{"formula": "intermetallic Ti4Co7Sn6", "sg": "R-3m", "xc": "DFT-r2SCAN", "magnetic moment [μB/atom]": 0.00}
{"formula": "intermetallic Ta4CoNi", "sg": "I422", "xc": "DFT-r2SCAN", "V_zz(Ta) [×10²¹ V/m²]": 9.62, "quadrupole asymmetry parameter for tantalum": 0.59, "absolute value of eQV_zz/h at the tantalum nucleus [MHz]": 737, "frequency of the uppermost Ta NQR line [MHz]": 152, "V_zz(Co) [×10²¹ V/m²]": 2.36, "quadrupole asymmetry parameter for cobalt": 0.00}
{"formula": "thallium thorium chloride (TlThCl5)", "sg": "Immm", "xc": "r2SCAN+rVV10", "valence-band separation E_v1 − E_v2 [eV]": 0.53}
{"formula": "Y2SiS5", "sg": "P21/c", "xc": "DFT-r2SCAN", "modulus of rigidity (G) [GPa]": 32.2, "Young modulus [GPa]": 83.6, "Poisson's ratio σ": 0.30, "crystallographic density D_x [g/cc]": 3.60, "bulk modulus −V(∂P/∂V) [GPa]": 68.9, "universal elastic anisotropy (A_U)": 0.55}
{"formula": "La4Cu2N", "sg": "I4/mmm", "xc": "DFT-r2SCAN", "5d orbital population per La atom (occupied states)": 2.1, "centre of gravity of the occupied La 5d states with respect to the Fermi energy [eV]": -1.51, "4f orbital population per La atom (occupied states)": 0.2, "centre of gravity of the occupied La 4f states with respect to the Fermi energy [eV]": -1.78, "3d orbital population per Cu atom (occupied states)": 9.7, "centre of gravity of the occupied Cu 3d states with respect to the Fermi energy [eV]": -3.03}
{"formula": "intermetallic Zr5Ga2Sn2", "sg": "Cmce", "xc": "DFT-r2SCAN", "5s orbital population per Sn atom (occupied states)": 1.4, "centre of gravity of the occupied Sn 5s states with respect to the Fermi energy [eV]": -7.61, "5p orbital population per Sn atom (occupied states)": 3.0, "centre of gravity of the occupied Sn 5p states with respect to the Fermi energy [eV]": -2.34}
{"formula": "Sc3CF3", "sg": "R-3", "xc": "r2SCAN+rVV10", "remark": "metallic, and in good metals electrons carry most of the heat", "Pugh's ductility index (B/G)": 1.82, "longitudinal speed of sound [km s⁻¹]": 6.04, "shear-wave speed c_s [km s⁻¹]": 3.40, "mean sound speed [km s⁻¹]": 3.78, "Debye temperature [K]": 478, "minimum lattice thermal conductivity κ_min [W/m-K]": 1.3}
{"formula": "cesium erbium yttrium sulfide (Cs3Er2YS6)", "sg": "C2/m", "xc": "r2SCAN+rVV10", "m*_DOS (electrons) [m₀]": 1.1, "conduction-band effective DOS at 300 K [per cm³]": 3.1e+19, "energy distance from the lowest conduction band to the next [eV]": 0.60, "m_h* [m₀]": 0.98, "density of states effective mass of holes [m₀]": 1.9, "hole effective density of states (Nv) at 300 K [per cm³]": 6.6e+19}